Within DFT-LDA, Ni2B (I4/mcm, No. 140) (+2% (100) biaxial strain) is found to have a density of states N(E) averaged over approximately E_F ± 0.2 eV of 0.631 states/eV per atom.
ilmenite-type MnNiO3 (R-3, No. 148) (-1.6% (11-20) biaxial strain) was studied in PBE+U, where its maximum site-projected spin moment equals 2.901 Bohr magnetons. As measured, unstrained MnNiO3 (R-3) has an ordered moment of 2.2 μB (for Mn, neutron diffraction).
Within r²SCAN+rVV10, a sheet of GeSc2Se4 (+1.5% biaxial strain in its plane) is found to have an average nearest-neighbor distance of 2.640 angstrom, a vertical height h between the lowest and highest atoms of 10.43 angstrom, a distance from germanium to the closest atom in its first coordination shell of 2.601 angstrom and a distance from germanium to the furthest atom in its first coordination sphere of 2.601 angstrom.
Within GGA-PBEsol, CuPt-type InGaAs2 (+2.4% (0001) biaxial strain) is found to have a cell length a of 4.255 angstrom, a lattice constant c of 20.16 angstrom, a crystallographic density D_x of 5.269 g/cm^3, an average nearest-neighbor distance of 2.520 angstrom, a distance from gallium to the closest atom in its first coordination shell of 2.451 angstrom and a distance from gallium to the furthest atom in its first coordination sphere of 2.560 angstrom.